Computed values

Compound & Symmetry & Case & Functional & Remark & Result & experiment \\
\hline
ordered Sc0.5Al0.25Ga0.25N & Cm & - & DFT (PBEsol) & - & hole effective mass (harmonic mean over directions) 0.423 m0; isotropic shear modulus μ (Hill approximation) 138.7 GPa; aggregate Young's modulus Y (VRH) 342.8 GPa & - \\
HfTiO4 & P-421m & +0.5% uniaxial strain along [100] & rev-vdW-DF2 & - & hole effective mass (harmonic mean over directions) 2.232 m0; strain energy per atom 0.107 meV atom⁻¹; axial stress under uniaxial loading (tensile positive) 0.653 GPa & - \\
ordered Sc0.625Al0.125In0.25N & P2 & (001) biaxial strain, ε = -2.25% & DFT (PBEsol) & - & hole effective mass (harmonic mean over directions) 0.525 m0; mean biaxial stress (tension positive) -11.56 GPa & - \\
Sn2AgIrHf2 & R3m & uniaxial strain ∥ [1-100]: +1.6%, transverse dimensions constant & DFT-LDA & - & hole effective mass (harmonic mean over directions) 0.405 m0; strain energy per atom 3.594 meV atom⁻¹; axial stress under uniaxial loading (tensile positive) 3.550 GPa & - \\
InSc3YN5 & Cm & under uniaxial strain of +3.6% in the [010] direction & DFT-LDA & - & hole effective mass (harmonic mean over directions) 0.548 m0; axial stress under uniaxial loading (tensile positive) 11.78 GPa & - \\
Ta2SrBa3O9 & P-3m1 & - & AM05 & - & hole effective mass (harmonic mean over directions) 1.721 m0 & - \\
ordered In0.5Al0.5N & P3m1 & - & DFT (PBE) & - & hole effective mass (harmonic mean over directions) 0.385 m0 & - \\
ordered Sn0.25Ge0.25Si0.5O2 & Cmmm & (001) in-plane biaxial strain of +1.6%, no out-of-plane cell relaxation & DFT (PBE) & - & hole effective mass (harmonic mean over directions) 1.443 m0; strain energy per atom 6.430 meV atom⁻¹; mean biaxial stress (tension positive) 6.759 GPa & - \\
ordered Ge1.5Si1.5N4 & P-6 & (0001) biaxial strain, ε = +0.5% & DFT (PBEsol) & doubtful & hole effective mass (harmonic mean over directions) 3.576 m0 & - \\
ordered In0.25Ga0.5Al0.25P & Pm & under uniaxial strain of +2% in the [001] direction & rSCAN & - & hole effective mass (harmonic mean over directions) 0.302 m0; strain energy per atom 3.442 meV atom⁻¹; axial stress under uniaxial loading (tensile positive) 2.569 GPa & - \\
rutile TiO2 & P42/mnm & +4.5% shear strain between [001] and [100] & DFT (r2SCAN) & - & hole effective mass (harmonic mean over directions) 2.745 m0; strain energy per atom 8.491 meV atom⁻¹; stress in shear 5.773 GPa & unstrained TiO2 (anatase, I41/amd): hole mass 0.8 m_e \\
ordered WSe1.5Te0.5 & P-3m1 & - & PBE+D3(BJ) & - & hole effective mass (harmonic mean over directions) 1.352 m0; isotropic shear modulus μ (Hill approximation) 44.09 GPa; aggregate Young's modulus Y (VRH) 104.6 GPa; single-crystal elastic constant C11 187.0 GPa; single-crystal elastic constant C12 32.62 GPa & - \\
VNb2TaO10 & Pm & under uniaxial strain of +1.5% in the [100] direction & PBE+D3(BJ) & doubtful & hole effective mass (harmonic mean over directions) 2.094 m0 & - \\
rhombohedral perovskite NbKO3 & - & under uniaxial strain of -0.5% in the [11-20] direction & DFT (PBE) & doubtful & hole effective mass (harmonic mean over directions) 1.609 m0 & - \\
ZrSnO3 & P4mm & - & r2SCAN+rVV10 & - & hole effective mass (harmonic mean over directions) 0.536 m0 & - \\
GeO2 & C2/c & (001) biaxial strain, ε = +0.5% & DFT (PBEsol) & doubtful & hole effective mass (harmonic mean over directions) 5.359 m0 & - \\
zinc blende ZnO & - & (111) biaxial strain, ε = +1.5% & DFT-LDA & - & hole effective mass (harmonic mean over directions) 0.384 m0; strain energy per atom 4.093 meV atom⁻¹; mean biaxial stress (tension positive) 3.780 GPa & unstrained ZnO (wurtzite, P63mc): hole mass 0.59 m_e \\
TlLiCl3 & Fm-3m & - & rSCAN & - & hole effective mass (harmonic mean over directions) 0.598 m0 & - \\
ordered Sn0.125Si0.875C & Pm & applied [010]–[100] shear of +1.5% & DFT (PBEsol) & - & hole effective mass (harmonic mean over directions) 0.661 m0; strain energy per atom 1.280 meV atom⁻¹; stress in shear 2.495 GPa & - \\
B1 SrSe & - & under uniaxial strain of -2.4% in the [001] direction & revPBE & - & hole effective mass (harmonic mean over directions) 0.446 m0 & - \\
Na2K2H4SeS3 & Cm & applied [100]–[010] shear of +4.5% & LAK & - & hole effective mass (harmonic mean over directions) 1.069 m0 & - \\
GaTe & - & nanosheet, biaxial strain ε∥ = +1% & DFT-LDA & - & hole effective mass (harmonic mean over directions) 0.326 m0 & - \\
ordered ZnSe0.5Te0.5 & P3m1 & - & SCAN & - & hole effective mass (harmonic mean over directions) 0.259 m0 & - \\
GeC5 & P3m1 & (0001) biaxial strain, ε = -1.2% & DFT (PBEsol) & - & hole effective mass (harmonic mean over directions) 0.478 m0; strain energy per atom 5.171 meV atom⁻¹; mean biaxial stress (tension positive) -9.084 GPa & - \\